DFT results

r2SCAN+rVV10 gives lead cadmium beryllium sulfide (Pb$_2$CdBeS$_4$) (#156) (in the Pb$_2$CdBeSe$_4$ lattice) a directional harmonic mean hole mass ⟨1/m$_h$*⟩⁻¹ of 1.949 m_0.

DD-r2SCANH gives Be$_2$S$_3$Te$_2$Zn$_3$ (#160) (sheared by +3.6% between the [0001] and [1-100] axes) a calculated VBM–CBM gap of 1.94 eV.

DFT (r2SCAN) predicts that Bi$_2$SbSe$_4$ (#74) has an enthalpy of formation of -0.27 eV atom⁻¹.

HSE06+D3(BJ) predicts that VPt2Se3Te3 (P3m1) has a calculated VBM–CBM gap of 0.00 eV.

rigid-ion Morse (force field) predicts that strontium lithium oxide (SrLi$_2$O$_2$) (#141) has a lowest zone-centre optic mode frequency (negative when imaginary) of -134.8 cm^-1.

LAK gives Al$_2$Ga$_5$P$_3$Sb$_4$ (#160) (remark: doubtful: it includes the strain energy of another functional's geometry) an enthalpy of formation of -0.33 eV atom⁻¹.

DFT (r2SCAN) gives tausonite (O$_3$SrTi) (sheared by +1.5% between the [001] and [110] axes) an electron band mass of 0.60 m_0. Experiment gives O3SrTi (Pm-3m) an electron mass of 1.3 m_e (density-of-states, degenerate n-type, Schottky barrier tunnelling).

DFT-PBEsol gives beryllium calcium oxide (BeCaO$_2$) (#122) (ε$_{biax}$ = +1.5% in the (001) plane) a median photon energy hν for optical transitions of 9.084 eV, a strain energy per atom of 3.387 meV atom⁻¹ and a mean in-plane stress σ$_∥$ (positive = tensile) of 3.778 GPa.

hybrid DFT (HSE06) predicts that Hg$_3$S$_2$Se$_4$Zn$_3$ (#8) has a calculated E$_g$ (direct) of 1.113 eV.

DFT-PBEsol gives Sn2Ge (Fm-3m) a volume of 26.9 Å³ per atom.

PBEsol+DMFT gives the Ta-Ru compound Ta$_4$Ru$_3$ (#191) a long-time d-shell moment in the paramagnet (maximum over sites) of 0.204 Bohr magnetons, a highest instantaneous on-site magnetic moment of the d electrons of 1.558 Bohr magnetons and an effective mass enhancement of 1.139.

DFT (LDA) gives C$_{16}$H$_4$F$_6$P$_2$Se$_2$ (#2) (under 3 GPa pressure) an electron band mass of 3.50 m_0.

DFT (r2SCAN) predicts that lanthanum nickel oxide (La$_4$NiO$_8$) (#65) has a calculated E$_g$ (direct) of 0.955 eV.

rigid-ion Morse (force field) gives calcium zinc oxide (Ca$_4$ZnO$_5$) (#79) a shear modulus (VRH average) of 67.44 GPa, an isotropic Young's modulus in the Voigt–Reuss–Hill (VRH) scheme of 170.1 GPa, an elastic tensor component C$_{11}$ of 242.5 GPa, an elastic tensor component C$_{12}$ of 77.97 GPa, an elastic tensor component C$_{13}$ of 50.13 GPa and an elastic tensor component C$_{33}$ of 230.5 GPa.

DFT-PBEsol gives the La-Pt-Cd compound La$_2$Pt$_3$Cd$_3$ (#38) a density of electronic states g(E) within roughly 0.2 eV on either side of the Fermi level of 0.599 states/eV per atom.

DFT (r2SCAN) gives ZrAuPb (Pnma) (on the lattice of ZrAuSn) a ⟨d$_{NN}$⟩ of 2.813 angstrom and a mean distance d$_{avg}$ of the 10 nearest atoms from the Pb site of 3.015 angstrom.

HSE06@PBE predicts that a sheet of BiSbSeTe2 (remark: doubtful) has an EA of 4.48 eV.

DFT (r2SCAN) predicts that barium yttrium oxide (Ba$_2$Y$_2$O$_5$) (#12) (in the Ba$_2$Sc$_2$O$_5$ lattice) has a ⟨d$_{NN}$⟩ of 2.200 angstrom and a mean distance d$_{avg}$ of the 5 nearest atoms from the Y site of 2.153 angstrom.

DFT-PBEsol gives Sc5CoGa4 (P4/mmm) a density of electronic states g(E) within roughly 0.2 eV on either side of the Fermi level of 0.437 states/eV per atom, a spin polarization near E$_F$ of 2.24 %, a max. atomic spin moment m$_s$ of 0.784 Bohr magnetons, a MCA energy (positive for easy-axis anisotropy) of 0.000 meV atom⁻¹, a uniaxial magnetocrystalline anisotropy constant K$_u$ (positive for easy axis) of 0.002 MJ/m³ and an orbital magnetic moment of the most magnetic element of 0.038 Bohr magnetons.

DFT-PBEsol predicts that CdGaPSe (#160) has an incompressibility of 65 GPa.

DFT-PBEsol predicts that Pb2SnTiO6 (Fm-3m) has an enthalpy of formation of -1.90 eV atom⁻¹.

SevenNet-0 (machine-learned potential) predicts that La2Zr2S7 (Fd-3m) has an enthalpy of formation of -1.79 eV atom⁻¹.

PBEsol+SOC predicts that the Mn-Co-Mg compound Mn$_2$CoMg (#216) (remark: doubtful) has a density of electronic states g(E) within roughly 0.2 eV on either side of the Fermi level of 1.050 states/eV per atom, a max. atomic spin moment m$_s$ of 2.757 Bohr magnetons and a magnitude of the largest atomic orbital magnetic moment of 0.039 Bohr magnetons.

DFT (r2SCAN) predicts that Sc6Cu4AlIn (Cmmm) has a crystallographic density D$_x$ of 5.019 g/cm3 and a ⟨d$_{NN}$⟩ of 2.830 angstrom.